DFT results

When the gas-phase dissociative electron attachment e⁻ + C6H5I → C6H4I⁻ (SMILES Ic1[c]cccc1) + H (parent molecule: iodobenzene) is calculated with B2GP-PLYP-D3(BJ)//ωB97X-D3(BJ) (remark: not checked against measurements), the thermochemical threshold energy at 0 K is 2.99 eV.
We ran ωB97M-V//ωB97X-D3(BJ) on the dissociative (e,2e) ionization of gas-phase TeCl(SH) to SH⁺ and neutral TeCl (remark: not checked against measurements) and found that its thermochemical threshold energy at 0 K is 12.57 eV.